With DFT-r2SCAN, we obtain for NiCu2Au (space group I4/mmm) a states at Fermi level with spin-orbit coupling of 0.49 per eV per atom.

Calculations on Ir3B2 (space group No. 74) with DFT-r2SCAN yield a states at Fermi level with spin-orbit coupling of 0.31 per eV per atom and a cohesive energy with spin-orbit coupling of 6.53 eV/atom.

Calculations on Ti4WRu5 (space group P4/mmm) with DFT-r2SCAN yield a states at Fermi level with spin-orbit coupling of 0.43 per eV per atom and a cohesive energy with spin-orbit coupling of 6.28 eV/atom.

With r2SCAN+rVV10, we obtain for Ce2PICl (space group No. 156) a states at Fermi level with spin-orbit coupling of 0.45 per eV per atom.

With DFT-r2SCAN, we obtain for La2In3Sn3 (space group No. 47) a states at Fermi level with spin-orbit coupling of 0.46 per eV per atom.

With r2SCAN+U, we obtain for NiRhCm2O6 (space group No. 14) a states at Fermi level with spin-orbit coupling of 0.51 per eV per atom.

With DFT-r2SCAN, we obtain for Ho5Tl3 (space group No. 193) a states at Fermi level with spin-orbit coupling of 1.02 per eV per atom.

Calculations on Y8Ge3TeSe4 (space group No. 166) with r2SCAN+rVV10 yield a states at Fermi level with spin-orbit coupling of 0.22 per eV per atom.